silver niobium sulfide Ag3NbS4 (space group P-43m, No. 215); PET-MAD-S 1.6+D3(BJ) (machine-learned potential); E_f: -0.56 eV atom⁻¹
Cd2TeSe (space group Cm); DFT-PBE; E_f: -0.52 eV atom⁻¹
AuCuSn8 intermetallic (space group C222, No. 21); PET-MAD-S 1.6 (machine-learned potential); E_f: 0.09 eV atom⁻¹
ordered Sn0.25Si0.5Ge0.25 (space group P3m1, No. 156); DFT-PBE; E_f: 0.14 eV atom⁻¹
ruthenium manganese oxide RuMnO4 (space group Cmmm, No. 65); DFT-PBE (remark: doubtful); E_f: -1.36 eV atom⁻¹
vacancy-ordered double perovskite PtRb2I6; DFT-PBEsol; E_f: -1.00 eV atom⁻¹
manganese nickel aluminum silicide MnNiAlSi (space group F-43m, No. 216); MACE-MPA-0 (machine-learned potential); E_f: -0.37 eV atom⁻¹
BaSr3Zr4O12 (space group Pm); DFT-PBE; E_f: -3.30 eV atom⁻¹
yttrium indium scandium nitride YInSc4N6 (space group Cmmm, No. 65); PET-MAD-S 1.6 (machine-learned potential); E_f: -1.76 eV atom⁻¹
ordered Hf1.5Ti0.5N (space group Amm2, No. 38); DFT-PBEsol; E_f: -1.35 eV atom⁻¹
RbYCdAs2 (space group Cmc21); PET-OMat-S (machine-learned potential); E_f: -0.68 eV atom⁻¹
Ti4C2TeSe3 (space group Amm2); r2SCAN+rVV10 (remark: doubtful: it includes the strain energy of another functional's geometry); E_f: -0.77 eV atom⁻¹
RbAu (space group Pm-3m); vdW-DF-C09; E_f: -0.18 eV atom⁻¹
barium lead zirconium oxide BaPbZr2O6 (space group Pmm2, No. 25); DFT-PBE; E_f: -2.88 eV atom⁻¹
Hg4CdSTe4 (space group Cm, No. 8); DFT (LDA); E_f: -0.20 eV atom⁻¹
magnesium zinc cadmium sulfide Mg3Zn4CdS8 (space group Pm, No. 6); DFT-r2SCAN (remark: doubtful: it includes the strain energy of another functional's geometry); E_f: -1.18 eV atom⁻¹
molybdenum rhenium sulfide Mo3ReS8 (space group Pmm2, No. 25); r2SCAN+D3(BJ); E_f: -0.89 eV atom⁻¹
NbTi4C2N3 (space group R3m, No. 160); DFT-r2SCAN; E_f: -1.50 eV atom⁻¹
aluminum tantalum telluride AlTaTe4 (space group P2/m, No. 10), 2D sheet, 1 ML; PET-OMAD-S (machine-learned potential) (remark: doubtful: it includes the strain energy of another functional's geometry); E_f: -0.25 eV atom⁻¹
ordered W0.5Mo0.5Se2 (space group Pmma, No. 51), 2D sheet, 1 ML; optB88-vdW (remark: doubtful: it includes the strain energy of another functional's geometry); E_f: -0.47 eV atom⁻¹
Ga4AlP4Sb (space group Cm, No. 8); DFT-PBEsol (remark: doubtful: it includes the strain energy of another functional's geometry); E_f: -0.34 eV atom⁻¹
hafnium tantalum titanium silicide Hf3TaTi4Si8 (space group Pm, No. 6); PET-MAD-S 1.6 (machine-learned potential); E_f: -0.78 eV atom⁻¹
tungsten iridium oxide WIrO4 (space group Cmmm, No. 65); DFT-PBEsol; E_f: -1.45 eV atom⁻¹
ordered Sr0.5Ca0.5Mg2 (space group P63mc, No. 186); PBEsol+D3(BJ) (remark: doubtful: it includes the strain energy of another functional's geometry); E_f: -0.10 eV atom⁻¹